Calculated properties

Q: What does r2SCAN meta-GGA give for Li4GaAl3O8 (space group P1)?
A: The shear modulus is 59 GPa and the Young's modulus is 148 GPa.

Task: estimate the r2SCAN meta-GGA result for Zr3Ag2Al (space group #123).
Answer: shear modulus 39 GPa and Young's modulus 104 GPa

Task: estimate the r2SCAN meta-GGA result for Ir3Al3Ge4 (space group #229).
Answer: shear modulus 51 GPa and Young's modulus 139 GPa

Task: estimate the r2SCAN meta-GGA result for Mn2Co5Si12 (space group #139).
Answer: shear modulus 83 GPa and Young's modulus 212 GPa